formula & symmetry & case & theory & remark & result \\
\hline
Hg2STe & I-42d & (110) surface, 6.6 Å film & mBEEF & - & calculated band gap 0.99 eV \\
CsK$_{2}$InCl$_{6}$ & R3 & - & DFT-HSE06 & - & calculated widest gap near the Fermi level 5.205 eV; calculated gap between filled and empty levels 5.205 eV \\
RaCd2P2 & P-3m1 & (11-20) surface, 11.0 Å film & N12-SX & - & electron affinity 2.72 eV \\
KAuCdSe$_{2}$ & P$\bar{1}$ & Ba substituting for K, 1 in 6 & DFT-PBEsol & - & lattice constant a 5.298 Å; lattice constant b 7.298 Å; lattice constant c 7.457 Å; mean distance from the doped site to its 6 nearest neighbours 3.276 Å; change in volume per atom -1.559 % \\
Ti$_{4}$C$_{3}$O & Pm$\bar{3}$m & - & WC & - & density of states within about 0.4 eV of the Fermi level 0.336 states/eV per atom \\
MoAgCl$_{6}$ & R$\bar{3}$ & Ta substituting for Mo, 1 in 4 & DFT-r2SCAN & - & density of states within about 0.4 eV of the Fermi level 0.303 states/eV per atom; spin polarisation near the Fermi level 96.64 %; net spin moment of the cell 3 μB; largest spin moment on one atom 0.963 μB \\
YZrCo$_{2}$ & P4/mmm & W substituting for Zr, 1 in 8 & DFT-HSE06 & - & density of states within about 0.4 eV of the Fermi level 0.443 states/eV per atom; spin polarisation near the Fermi level 24.64 %; net spin moment of the cell 13.22 μB; largest spin moment on one atom 1.677 μB \\
MoCr4Ir & F-43m & Co substituting for Ir, 1 in 4 & DFT-PBEsol & doubtful & net spin moment of the cell 0.159 μB; largest spin moment on one atom 0.187 μB \\
Mn$_{2}$Ag$_{2}$AlS$_{6}$ & - & (010)-oriented slab, about 10 Å thick (on the ordered crystal's own axes), with Te for the outermost S & DFT-PBEsol & - & work function 4.83 eV \\
ZnTa2O6 & Imm2 & - & r2SCAN+rVV10 & doubtful & hole mass (harmonic mean over directions) 1.584 m_e \\
A15 Ti$_{3}$Au & - & Mo substituting for Au, 25% Mo & DFT-r2SCAN & - & lattice constant a 5.087 Å; mean distance from the doped site to its 12 nearest neighbours 2.808 Å; change in volume per atom 0.111 % \\
NiAu$_{4}$Zn$_{3}$ (110) & P4/mmm & 6.6 Å film & DFT-PBEsol & - & surface energy 1.08 J/m2 \\